Calculated properties

aqueous [Hf(C2H5O2)(OH)(H2O)6]²⁺, dodecahedral, singlet, ligand bound by 1 alcohol O, protonated at alcohol O; ligand, in any protonation state: ethylene glycol
functional: ωB97M-V/SMD//B3LYP-D4 with no outer waters
Hf–O(ligand alcohol) Wiberg bond index: 0.90
hafnium–hydroxo Wiberg bond order (WBO): 0.82
min. Hf–O(aqua) Wiberg bond order (WBO): 0.26
maximum hafnium–water bond order (Wiberg): 0.34